Computed values

HSE03 run on tetragonal Ag1 Ru1 Ti4 (space group P4/mmm) finished: min. optical phonon freq. at Γ (imag. as negative) = 89.75 cm-1
DFT-LDA run on cubic Lu2 S7 Zr2 (space group Fd-3m) finished: heat of formation = -1.66 eV per atom
HISS run on orthorhombic Ag2 Mn1 Se4 Zr1 (space group Fmm2) finished: magnetization M = 0.00 μ_B/atom
r2SCAN meta-GGA run on rhombohedral Ag1 Cl6 Na2 Tl1 (space group R3) finished: calculated E_g = 1.16 eV
DFT (PBEsol) run on tetragonal Bi1 Mg1 Na1 O4 (space group I-4), at 20 gigapascals finished: calculated minimum direct energy gap = 0.201 eV
DFT (PBEsol) run on Ba2AgP (space group R3m) finished: heat of formation = -0.61 eV per atom
SCAN run on tetragonal Au1 Ta1 (space group P4/nmm), +2.4% strain applied along the [100] axis finished: DOS near E_F (about ±0.2 eV) = 0.700 states/eV per atom, average Fermi velocity = 5.477 10⁵ m/s
DFT (PBEsol) run on orthorhombic ordered Ge0.5Si2.5C (space group Amm2) (remark: without LO-TO splitting) finished: highest phonon wavenumber at q = 0 (without LO–TO splitting) = 643 cm-1
GW (G₀W₀@r²SCAN) run on monoclinic P2 Pd1 (space group C2/c), -2.4% strain applied along the [001] axis finished: calculated minimum direct energy gap = 1.089 eV
LAK run on rhombohedral C1 Sn1 Ti2 (space group R3m) (remark: doubtful: it includes the strain energy of another functional's geometry) finished: heat of formation = -0.65 eV per atom
r2SCAN meta-GGA run on Ca3NbVO8 (space group Cm) finished: directionally averaged hole effective mass (harmonic mean) = 2.540 m₀, Γ-point frequency of the computational cell's topmost phonon branch = 913.7 cm-1
WC run on tetragonal Co2 Ga1 Hf1 (space group P4/mmm) finished: DOS near E_F (about ±0.2 eV) = 0.732 states/eV per atom, average Fermi velocity = 2.788 10⁵ m/s